{"compound": "YPd3Au4", "space_group": "I4/mmm, No. 139", "system": "(100) slab, 6.1 Å thick layer", "method": "HSE12", "calculated band gap [eV]": 0.0}
{"compound": "NbCo5", "space_group": "F-43m, No. 216", "system": "V_Co⁰ defect (16-fold site), in the niobium-rich limit, using a cell of 24 atoms", "method": "GGA-PBEsol", "formation energy [eV]": 2.0}
{"compound": "WMn2Ga", "space_group": "P4/mmm, No. 123", "system": "(110) slab, 8.4 Å thick layer", "method": "r²SCAN", "remark": "doubtful", "surface energy per unit area [J/m2]": 1.9}
{"compound": "UO2F2", "space_group": "R-3m, No. 166", "system": "2D slab, thickness of 3 layers", "method": "r²SCAN", "ionization potential [eV]": 9.1}
{"compound": "BaNiPdP4", "space_group": "I-4m2", "method": "HSE", "ΔE_mix vs. I4/mmm BaPd2P4 and I4/mmm BaNi2P4 [meV atom⁻¹]": 19.17}
{"compound": "Rh5SiGe2", "space_group": "Pmc21, No. 26", "method": "optB88-vdW", "near-Fermi-level density of states (DOS, window half-width ≈ 0.4 eV) [states/eV per atom]": 0.512}
{"compound": "LaPdSiGe", "space_group": "Amm2, No. 38", "method": "r²SCAN+SOC", "calculated band gap [eV]": 0.0}
{"compound": "La2FeCoO6", "space_group": "R-3, No. 148", "system": "Pb_Co defect, site fraction 1/4", "method": "r²SCAN", "total spin moment m_s of the cell [Bohr magnetons]": 19, "largest atomic spin magnetic moment [Bohr magnetons]": 3.817}